Computed values

Formula & Space group & System & Method & Strain perpendicular to the (0001) plane [%] \\
\hline
α-quartz silicon(IV) oxide & - & biaxial ε$_∥$ = -3%, (0001) plane & DFT (PBEsol) & 0.650 \\
NiNbS$_4$ & P$\bar{6}$m2 & biaxial ε$_∥$ = -1.2%, (0001) plane & PBE+D3(BJ) & 0.386 \\